crystal  symmetry  case  functional  result  experiment
Li$_{2}$TiGeO$_{5}$  No. 129  gallium dopant on a germanium site, substituted fraction x = 1/4  PBEsol  a 6.619 Å; cell length c 4.454 Å; mean dopant-site bond length (CN = 4) 1.840 Å; volume change per atom 1.116 %  -
Sn$_{3}$SiGe$_{4}$  No. 156  antimony dopant on a germanium site (next to 1 Ge and 3 Si), 25% Sb-doped  PBEsol  a 4.374 Å; cell length c 13.71 Å; mean dopant-site bond length (CN = 4) 2.635 Å; volume change per atom 6.662 %  -
PtPdGe$_{2}$  No. 11  -  PBEsol  a 5.730 Å; b 3.644 Å; cell length c 6.122 Å; crystallographic density D$_{x}$ 11.61 g/cm³; mean nearest-neighbor separation 2.486 Å; angle between the a and c axes of the conventional cell 90.13 degrees  -
w-AlN  -  carbon dopant on a nitrogen site, biaxial ε$_{∥}$ = -0.5% on (0001), 25% C  PBEsol  a 3.098 Å; cell length c 5.215 Å; mean dopant-site bond length (CN = 4) 1.998 Å; volume change per atom 4.332 %  -
Bi  -  (0001) film, thickness: approx. 8 Å  PBEsol  a 4.526 Å; mean nearest-neighbor separation 3.066 Å; geometric thickness (center to center of the outermost atoms) 5.562 Å  -
wurtzite InN  -  carbon dopant on a nitrogen site, substituted fraction x = 1/18  r2SCAN  a 3.551 Å; cell length c 5.755 Å; mean dopant-site bond length (CN = 4) 2.172 Å; volume change per atom 0.473 %  -
AgAl  No. 156  -  PBEsol  a 2.894 Å; cell length c 18.01 Å  -
SnSiO4  Cmmm  -  PBEsol  a 6.275 Å; b 6.437 Å; cell length c 2.956 Å  -
ScRu  No. 166  -  PBE  a 4.546 Å; cell length c 5.561 Å; crystallographic density D$_{x}$ 7.309 g/cm³; mean nearest-neighbor separation 2.780 Å; average bond length from Ru to its 8 closest atoms 2.783 Å  ScRu (B2, Pm-3m): density = 7.4 g/cm³
HfSn2SiO8  C2/m  -  PBE  a 9.241 Å; b 6.238 Å; cell length c 4.733 Å  -
SnGeTe$_{2}$  -  sheet  PBE  a 4.388 Å; b 4.599 Å; mean nearest-neighbor separation 2.824 Å; geometric thickness (center to center of the outermost atoms) 3.055 Å; average bond length from Te to its 3 closest atoms 2.927 Å  -
Co$_{4}$GeSi$_{3}$  No. 38  -  PBEsol  a 3.405 Å; b 5.545 Å; cell length c 9.545 Å; crystallographic density D$_{x}$ 7.234 g/cm³; mean nearest-neighbor separation 2.332 Å; average bond length from Co to its 6 closest atoms 2.360 Å  -
AuCu3Sn4  P-3m1  -  PBE  a 4.245 Å; cell length c 10.44 Å; crystallographic density D$_{x}$ 8.788 g/cm³; mean nearest-neighbor separation 2.654 Å; separation of the closest pair of atoms 2.513 Å  -
Cs$_{2}$Tl$_{2}$Cl$_{3}$F$_{3}$  No. 160  lead dopant on a thallium site (site 1 of 2), substituted fraction x = 1/6  PBE  a 7.441 Å; cell length c 18.34 Å; mean dopant-site bond length (CN = 3) 2.670 Å; volume change per atom 0.246 %  -
SnSi11  Cm  Ga substituting for Si (site 3 of 11), 1 in 33  PBE  a 17.32 Å; b 3.880 Å; cell length c 7.905 Å; mean dopant-site bond length (CN = 4) 2.506 Å; volume change per atom 0.175 %  -
ScSnSbTe$_{4}$  No. 160  -  rev-vdW-DF2  a 4.279 Å; cell length c 41.62 Å; crystallographic density D$_{x}$ 6.008 g/cm³; mean nearest-neighbor separation 2.991 Å; avg. interlayer spacing 13.87 Å  -
Sn$_{2}$SSe$_{3}$  No. 2  -  PBE+D3(BJ)  a 3.795 Å; b 6.562 Å; cell length c 12.50 Å  -
SiC  No. 187  -  rev-vdW-DF2  a 3.097 Å; cell length c 6.644 Å; crystallographic density D$_{x}$ 2.412 g/cm³; mean nearest-neighbor separation 1.788 Å; avg. interlayer spacing 3.322 Å  SiC (α, P63mc): density = 3.15 g/cm³ (single crystal, whisker)
ReO3  P6322  Nb substituting for Re, under +1.5% of biaxial strain in the (0001) plane, 8.33% Nb  PBEsol  a 4.920 Å; cell length c 4.427 Å; mean dopant-site bond length (CN = 6) 1.970 Å; volume change per atom 0.671 %  -
Hf3ZrO8  P-4m2  Ta substituting for Hf (site 2 of 2), 1 in 12  PBEsol  a 3.572 Å; cell length c 10.31 Å; mean dopant-site bond length (CN = 4) 1.995 Å; volume change per atom -0.261 %  -
FePd$_{6}$Au  No. 123  -  PBE  a 3.948 Å; cell length c 7.854 Å  -
anatase HfO$_{2}$  -  -  PBEsol  a 3.973 Å; cell length c 10.46 Å; crystallographic density D$_{x}$ 8.467 g/cm³; mean nearest-neighbor separation 2.048 Å; average bond length from Hf to its 6 closest atoms 2.071 Å  HfO2 (tetragonal, P42/nmc): density = 10 g/cm³
Cu$_{3}$Sn  No. 194  cobalt dopant on a copper site, 5.56% Co-doped  PBEsol  a 5.470 Å; cell length c 4.248 Å; mean dopant-site bond length (CN = 12) 2.663 Å; volume change per atom -0.833 %  -
Ti$_{3}$CN$_{2}$  No. 164  molybdenum dopant on a titanium site (next to 6 N), 16.7% Mo-doped  PBE  a 3.017 Å; cell length c 7.506 Å; mean dopant-site bond length (CN = 6) 2.185 Å; volume change per atom 0.751 %  -